{"compound": "KNaRhH₅", "space_group": "Amm2", "method": "r²SCAN", "density [g/cm³]": 2.68, "cohesive energy [eV/atom]": 2.71}
{"compound": "SrSbH", "space_group": "P4/nmm", "method": "PBEsol", "density [g/cm³]": 4.68, "states at Fermi level [per eV per atom]": 0.23}
{"compound": "Lu(OH)2Cl", "space_group": "P21/m", "method": "r2SCAN+rVV10", "density [g/cm³]": 6.02, "energy above competing phases [meV/atom]": -44, "cohesive energy [eV/atom]": 5.03}
{"compound": "ZnBeBr₄", "space_group": "I222", "method": "r2SCAN+rVV10", "density [g/cm³]": 3.87, "energy above competing phases [meV/atom]": 26, "cohesive energy [eV/atom]": 2.96}
{"compound": "Y₂AlSi₃", "space_group": "P6̄m2", "method": "r²SCAN", "density [g/cm³]": 4.06, "cohesive energy [eV/atom]": 4.90, "states at Fermi level [per eV per atom]": 0.522}
{"compound": "Pd₅HgIn₄", "space_group": "R3̄m", "method": "PBEsol", "density [g/cm³]": 11.58, "states at Fermi level [per eV per atom]": 0.34}
{"compound": "LaOBr (lanthanum oxybromide)", "space_group": "P4/nmm", "expt.": "density = 6.11 g/cm³ (PbFCl type, X-ray density from lattice constants, X-ray diffraction)", "method": "r2SCAN+rVV10", "density [g/cm³]": 6.13, "energy above competing phases [meV/atom]": -184, "cohesive energy [eV/atom]": 6.19}
{"compound": "K₆ZrTi₂O₉", "space_group": "Cm", "method": "r²SCAN", "density [g/cm³]": 3.16, "energy above competing phases [meV/atom]": 9, "cohesive energy [eV/atom]": 5.20}